[r2SCAN] monoclinic Al7N8Y [Cm, #8], (110) face, outermost layer YAl, subsurface N and, on the other side, outermost layer 2 Al, subsurface N: average surface formation energy = 2.50 J/m2, half the trace of the mean surface stress tensor (tensile positive) = 1.2 N/m